With LDA, we obtain for LaCuAuGe2 (I-4m2) a density of states within about 0.2 eV of the Fermi energy of 0.277 states/eV per atom.
Calculations on Ta incorporated on the Ti sublattice (Ta_Ti) in HfTiGe4 (C2/m) (1 out of 6) with HSE06 yield a density of states within about 0.4 eV of the Fermi energy of 0.374 states/eV per atom.
With LDA, we obtain for Sc5SiSe4 (I4/m) a calculated electronic band gap of 0.00 eV.
With rVV10, we obtain for a nanosheet of CaOCl (C2/m) (3-layer stack) a calculated min. direct gap of 2.867 eV.
Calculations on C incorporated on the O sublattice (C_O) in SrCu7O12 (Im-3) (1 out of 24) with HSE06 (remark: doubtful: the cells may differ in a second way, such as a distortion that only some of them made, so their differences needn't come from the stated change) yield a density of states within about 0.4 eV of the Fermi energy of 0.146 states/eV per atom.
With HSE06, we obtain for Ru2CoNi(11-20) surface (R-3m) (thickness t = 3.9 Å) (remark: doubtful) a work function φ of 3.92 eV.
Calculations on Br substituting for Cl in KCuFCl2 (I4/mcm) (1 in 12) with r²SCAN yield a cell parameter a of 7.194 Å, a unit-cell edge length c of 7.766 Å, an average distance from the impurity site to its closest neighbour of 2.378 Å and a per-atom volume change ΔV/V0 of 1.355 %.
With MACE-MPA-0 (machine-learned potential), we obtain for In3Se4 (C2/m) a volume of 27.2 Å³/atom.
With PBEsol, we obtain for Ca2AlTaO6 (P21/c) (remark: without LO-TO splitting) a highest-frequency Γ mode without LO–TO splitting of 831 cm^-1.
Calculations on a neutral O vacancy in CaC4O4 (I41/amd) (36-atom cell) with HSE06 yield a calculated widest gap in the density of states around EF of 2.942 eV and a calculated E_gap (HOMO-LUMO) of 2.942 eV.
Calculations on WIrCo2(0 0 1) surface (Cmcm) (thickness t = 8.3 Å) with r²SCAN yield a density of states within about 0.2 eV of the Fermi energy of 0.778 states/eV per atom, a spin polarisation near the Fermi level of -23.86 % and a largest single-site spin moment (m_max) of 1.371 Bohr magnetons.
With r²SCAN, we obtain for La3InGe (Fmmm) a density of states within about 0.4 eV of the Fermi energy of 0.794 states/eV per atom.